Compound, System, Method, Remark, Shortest cell edge in the pseudocubic setting [angstrom], "Pseudocubic lattice parameter bpc, with apc ≤ bpc ≤ cpc [angstrom]", Longest pseudocubic axis [angstrom]
monoclinic P21/c Hf0.5Zr0.5O2 co-doped with Sc (9.38%) and P (9.38%) on the cation sublattice, "cell and ions relaxed to zero stress, single Hf13Zr13Sc3P3O64 SQS cell", r2SCAN, not checked against measurements, 5.137, 5.213, 5.378